DFT results

crystal; space group; case; functional; result; measured
KY2CuS4; Cmcm; arsenic-for-sulfur substitution (next to 4 Y), 1 in 16; PBEsol; "lattice parameter a 3.913 Å; length of lattice vector b 13.38 Å; unit-cell edge length c 13.54 Å; average bond length at the dopant site (4 nearest neighbors) 2.830 Å; volume change per atom 0.962 %"; -
TaWO4; Cmmm; -; PBE; "lattice parameter a 7.042 Å; length of lattice vector b 7.086 Å; unit-cell edge length c 2.784 Å; mass per unit volume 10.25 g/cm³; mean nearest-neighbour (NN) spacing 2.007 Å; minimum atomic pair distance r_min 1.989 Å"; -
gamma-TiAl; -; niobium-for-titanium substitution, 1 in 16; PBEsol; "lattice parameter a 2.794 Å; unit-cell edge length c 4.046 Å; average bond length at the dopant site (12 nearest neighbors) 2.824 Å; volume change per atom 0.193 %"; -
La2GeI2; C2/m; -; PBE+D3(BJ); "lattice parameter a 7.668 Å; length of lattice vector b 4.449 Å; unit-cell edge length c 11.00 Å; mass per unit volume 5.493 g/cm³; mean nearest-neighbour (NN) spacing 3.149 Å; La–neighbour distance averaged over the 6 closest atoms 3.172 Å"; -
Ta2VN3; P3; -; PBE; "lattice parameter a 5.140 Å; unit-cell edge length c 5.715 Å"; -
WSSe; P3m1; chlorine-for-selenium substitution (site 2 of 4), 1 in 12; PBE+D3(BJ); "lattice parameter a 3.201 Å; unit-cell edge length c 24.86 Å; average bond length at the dopant site (3 nearest neighbors) 2.485 Å; volume change per atom -0.882 %"; -
HfGe3O8; Cmmm; N substituting for O (site 1 of 3), 12.5% N; r²SCAN; "lattice parameter a 6.364 Å; length of lattice vector b 6.493 Å; unit-cell edge length c 5.979 Å; average bond length at the dopant site (3 nearest neighbors) 1.970 Å; volume change per atom 1.689 %"; -
ordered HfS1.8Se0.2; P3m1; -; PBE+D3(BJ); "lattice parameter a 3.617 Å; unit-cell edge length c 28.90 Å"; -
Pd6GeSi2; P3; Bi substituting for Si (site 1 of 2), 1 in 6; PBE; "lattice parameter a 6.759 Å; unit-cell edge length c 3.482 Å; average bond length at the dopant site (9 nearest neighbors) 2.799 Å; volume change per atom 3.680 %"; -
Li2TiO3; Immm; -; PBEsol; "lattice parameter a 2.907 Å; length of lattice vector b 3.944 Å; unit-cell edge length c 8.888 Å"; -
Ga2SiTe; P3m1; -; PBE; "lattice parameter a 4.200 Å; unit-cell edge length c 7.031 Å; mass per unit volume 4.563 g/cm³; mean nearest-neighbour (NN) spacing 2.520 Å; minimum atomic pair distance r_min 2.435 Å"; -
ordered Mo0.5W0.5Se2; P-3m1; -; PBE+D3(BJ); "lattice parameter a 3.279 Å; unit-cell edge length c 25.51 Å"; -
Si12CN15; Pm; -; PBEsol; "lattice parameter a 7.626 Å; length of lattice vector b 5.859 Å; unit-cell edge length c 7.658 Å"; -
LaAlO3; Imma; -; PBEsol; "lattice parameter a 5.339 Å; length of lattice vector b 7.539 Å; unit-cell edge length c 5.362 Å; mass per unit volume 6.583 g/cm³; mean nearest-neighbour (NN) spacing 2.010 Å; La–neighbour distance averaged over the 12 closest atoms 2.676 Å"; LaAlO3 (pseudocubic perovskite, R-3c): density = 6.51 g/cm³ (single crystal, 298 K)
ordered W0.25Mo0.75Te2; Pmm2; -; rVV10; "lattice parameter a 3.599 Å; length of lattice vector b 14.24 Å; unit-cell edge length c 6.233 Å"; -
Ga2AlB2N5; Imm2; -; PBE; "lattice parameter a 2.912 Å; length of lattice vector b 14.55 Å; unit-cell edge length c 4.241 Å"; -